{"formula": "GeSi5C2", "sg": "P3m1", "case": "(11-20) surface, 5.0 Å film", "xc": "PET-OMAD-S (machine-learned potential)", "surface formation energy [J/m^2]": 0.9}
{"formula": "MgHfNiZn", "sg": "F-43m", "case": "(110) surface, 4.4 Å film", "xc": "PET-OMat-S (machine-learned potential)", "surface formation energy [J/m^2]": 1.3}
{"formula": "Hg₂MgTe₃", "sg": "#36", "case": "(100) surface, thickness t = 13.7 Å", "xc": "HISS", "remark": "doubtful: it includes the strain energy of another functional's geometry", "surface formation energy [J/m^2]": 0.1}
{"formula": "Ag8Al3", "sg": "C2/m", "case": "(100) surface, 8.8 Å film", "xc": "HSE", "remark": "doubtful: it includes the strain energy of another functional's geometry", "surface formation energy [J/m^2]": 1.1}
{"formula": "AuCZr₂", "sg": "#63", "case": "(100) surface, thickness t = 6.5 Å", "xc": "AM05", "remark": "doubtful: it includes the strain energy of another functional's geometry", "surface formation energy [J/m^2]": 2.4}
{"formula": "CaPPt", "sg": "#194", "case": "(11-20) surface, thickness t = 4.0 Å", "xc": "rev-vdW-DF2", "remark": "doubtful: it includes the strain energy of another functional's geometry", "surface formation energy [J/m^2]": 1.2}
{"formula": "TaNbMoMn", "sg": "P4mm", "case": "(110) surface, 6.6 Å film", "xc": "MS0", "remark": "doubtful: it includes the strain energy of another functional's geometry", "surface formation energy [J/m^2]": 2.9}
{"formula": "Cu₃Nb₂O₈", "sg": "#2", "case": "(010) surface, thickness t = 14.4 Å", "xc": "vdW-DF2", "remark": "not the ground state; doubtful: it includes the strain energy of another functional's geometry", "surface formation energy [J/m^2]": 2.1}
{"formula": "AlIr₂Zn", "sg": "#225", "case": "(110) surface, thickness t = 12.7 Å", "xc": "optB88-vdW", "remark": "doubtful: it includes the strain energy of another functional's geometry", "surface formation energy [J/m^2]": 2.3}
{"formula": "CoMg₄", "sg": "#15", "case": "(001) surface, thickness t = 7.8 Å", "xc": "rMS-RPBEl", "remark": "doubtful: it includes the strain energy of another functional's geometry", "surface formation energy [J/m^2]": 0.8}
{"formula": "zinc-blende AlAs", "sg": "F-43m", "case": "(110) surface, 6.0 Å film", "xc": "SCAN", "remark": "doubtful: it includes the strain energy of another functional's geometry", "surface formation energy [J/m^2]": 0.9}
{"formula": "La₂Sr", "sg": "#139", "case": "(110) surface, thickness t = 10.6 Å", "xc": "r²SCAN", "surface formation energy [J/m^2]": 0.6}
{"formula": "antifluorite GeMg₂", "sg": "#225", "case": "(110) surface, thickness t = 11.2 Å", "xc": "DFT-LDA", "surface formation energy [J/m^2]": 0.9}
{"formula": "LaPt3Al2", "sg": "Cmcm", "case": "(110) surface, 6.3 Å film", "xc": "SCAN+rVV10", "remark": "doubtful: it includes the strain energy of another functional's geometry", "surface formation energy [J/m^2]": 1.8}
{"formula": "Fe₂Pt", "sg": "#141", "case": "(001) surface, thickness t = 5.6 Å", "xc": "r²SCAN", "surface formation energy [J/m^2]": 2.0}
{"formula": "MgNa₆Sn₂", "sg": "#12", "case": "(010) surface, thickness t = 10.9 Å", "xc": "r²SCAN", "surface formation energy [J/m^2]": 0.4}